Q: What does HISS give for Ga-site Fe near the a-Al$_2$O$_3$/a-InGaZnO$_4$ interface (0.4 Å into the amorphous InGaZnO4 from interface 2, at a site bonded to 5 O) (remark: one site in one model; shallow levels aren't counted)?
A: The preferred charge state for a Fermi level at the valence band top of amorphous InGaZnO$_4$ is 1 e and the q(E$_F$ = E$_{CBM}$), a-InGaZnO$_4$ is -1 e.

Task: estimate the TASK result for N on O's site with added H near the interface of amorphous SiO2 on amorphous InGaZnO4 (6.5 Å into the amorphous InGaZnO4 from interface 1) (remark: one site in one model; shallow levels aren't counted; the passivant doesn't stay bonded at the defect; includes a wider rearrangement of the stack; a more oxidized form may be more stable).
Answer: preferred charge state for a Fermi level at the valence band top of amorphous InGaZnO$_4$ 6 e and q(E$_F$ = E$_{CBM}$), a-InGaZnO$_4$ 0.00 e

Task: estimate the r2SCAN meta-GGA result for O_i point defect near the interface of a-HfO$_2$ on a-InGaZnO$_4$ (3.8 Å into the amorphous HfO2 from interface 1, bonded to 3 Hf at charge +2, bonded to 1 Ga + 2 Hf + 1 In at charge -2) (remark: one site in one model; shallow levels aren't counted; a charge that is stable in HSE06 wasn't tried in r2SCAN; the defect moves or rebonds away from this site; its depth differs with its charge).
Answer: preferred charge state for a Fermi level at the valence band top of amorphous InGaZnO$_4$ 0.00 e and q(E$_F$ = E$_{CBM}$), a-InGaZnO$_4$ -2 e